Relaxed structures from a DFT study of the reaction HCOOH* → COOH* + H* on Rh(211) precovered with 1.7 (Cp) per nm²

They can include metastable forms and reference structures, such as a clean host or a free molecule. Learned potentials proposed many of the starting structures, and made any amorphous part.

A slab (C15H15Rh120), relaxed in rev-vdW-DF2 with the first 60 atoms held:
150
Lattice="13.4753 0 0 -2.6951 13.2031 0 0 0 25" pbc="T T F"
Rh 6.738 0 6
Rh -0.27 1.32 6
Rh 6.199 2.641 6
Rh -0.808 3.961 6
Rh 5.66 5.281 6
Rh -1.347 6.601 6
Rh 5.121 7.922 6
Rh -1.887 9.242 6
Rh 4.582 10.562 6
Rh -2.426 11.883 6
Rh 2.156 0.44 6.778
Rh 8.624 1.76 6.778
Rh 1.617 3.081 6.778
Rh 8.085 4.401 6.778
Rh 1.078 5.721 6.778
Rh 7.546 7.042 6.778
Rh 0.539 8.362 6.778
Rh 7.007 9.682 6.778
Rh 0 11.002 6.778
Rh 6.468 12.323 6.778
Rh 11.05 0.88 7.556
Rh 4.043 2.2 7.556
Rh 10.511 3.521 7.556
Rh 3.504 4.841 7.556
Rh 9.972 6.161 7.556
Rh 2.965 7.482 7.556
Rh 9.433 8.802 7.556
Rh 2.426 10.122 7.556
Rh 8.894 11.443 7.556
Rh 1.887 12.763 7.556
Rh 0 0 8.334
Rh 6.468 1.32 8.334
Rh -0.539 2.641 8.334
Rh 5.929 3.961 8.334
Rh -1.078 5.281 8.334
Rh 5.39 6.601 8.334
Rh -1.617 7.922 8.334
Rh 4.851 9.242 8.334
Rh -2.156 10.562 8.334
Rh 4.312 11.883 8.334
Rh 8.894 0.44 9.112
Rh 1.887 1.76 9.112
Rh 8.355 3.081 9.112
Rh 1.347 4.401 9.112
Rh 7.816 5.721 9.112
Rh 0.808 7.042 9.112
Rh 7.277 8.362 9.112
Rh 0.27 9.682 9.112
Rh 6.738 11.002 9.112
Rh -0.269 12.323 9.112
Rh 4.312 0.88 9.89
Rh 10.78 2.2 9.89
Rh 3.773 3.521 9.89
Rh 10.241 4.841 9.89
Rh 3.234 6.161 9.89
Rh 9.702 7.482 9.89
Rh 2.695 8.802 9.89
Rh 9.163 10.122 9.89
Rh 2.156 11.443 9.89
Rh 8.624 12.763 9.89
Rh 13.187 1.317 10.647
Rh 12.661 3.961 10.638
Rh 6.178 2.638 10.688
Rh 5.638 5.28 10.674
Rh 12.111 6.604 10.659
Rh 5.104 7.919 10.659
Rh 11.579 9.24 10.66
Rh 4.567 10.556 10.661
Rh 11.033 11.874 10.662
Rh 4.019 13.2 10.674
Rh 2.132 0.421 11.4
Rh 8.582 1.753 11.397
Rh 1.589 3.076 11.395
Rh 8.042 4.402 11.403
Rh 1.048 5.725 11.396
Rh 7.515 7.045 11.413
Rh 0.524 8.373 11.411
Rh 6.992 9.663 11.41
Rh -0.01 10.989 11.414
Rh 6.446 12.31 11.385
Rh 11.042 0.873 12.166
Rh 4.046 2.193 12.169
Rh 10.491 3.53 12.162
Rh 3.509 4.849 12.181
Rh 9.966 6.181 12.19
Rh 2.963 7.502 12.195
Rh 9.432 8.802 12.185
Rh 2.429 10.122 12.192
Rh 8.896 11.418 12.191
Rh 1.903 12.747 12.205
Rh 12.912 2.648 13.019
Rh 12.374 5.283 13.017
Rh 5.381 6.619 13.037
Rh -1.612 7.929 13.029
Rh 4.856 9.249 13.041
Rh 11.314 10.548 13.025
Rh 4.319 11.876 13.024
Rh 10.761 13.197 13.023
Rh 5.905 3.977 13.24
Rh 6.462 1.285 13.251
Rh 8.914 0.42 13.685
Rh 1.8 1.755 13.686
Rh 8.345 3.07 13.723
Rh 1.287 4.396 13.693
Rh 7.828 5.722 13.673
Rh 0.781 7.006 13.675
Rh 6.718 11.021 13.679
Rh -0.331 12.326 13.683
Rh 7.228 8.359 13.832
Rh 0.205 9.668 13.828
Rh 4.146 0.89 14.418
Rh 10.758 2.194 14.403
Rh 3.619 3.48 14.422
Rh 10.226 4.805 14.404
Rh 3.154 6.13 14.405
Rh 8.582 12.779 14.405
Rh 9.661 7.46 14.469
Rh 2.626 8.761 14.47
Rh 9.102 10.136 14.473
Rh 2.08 11.431 14.463
C 6.633 1.524 15.476
C 7.283 2.863 15.483
C 6.16 3.84 15.469
H 7.201 0.652 15.819
H 6.333 4.869 15.806
C 5.249 1.694 15.979
C 4.954 3.148 15.978
C 7.381 8.379 15.996
C 0.349 9.694 15.991
H 8.092 3.029 16.22
C 8.46 7.402 16.273
H 6.344 8.161 16.277
C 1.421 8.712 16.276
H -0.689 9.482 16.271
C 7.973 9.706 16.279
C 0.948 11.02 16.267
H 8.257 6.372 16.572
H 1.208 7.683 16.569
C 9.67 8.113 16.572
C 2.635 9.417 16.572
C 9.368 9.544 16.574
H 7.369 10.567 16.567
C 2.343 10.85 16.564
H 0.346 11.884 16.555
H 4.9 1.071 16.818
H 4.388 3.59 16.812
H 10.552 7.684 17.049
H 2.984 11.589 17.046
H 3.513 8.99 17.056
H 10.003 10.29 17.054
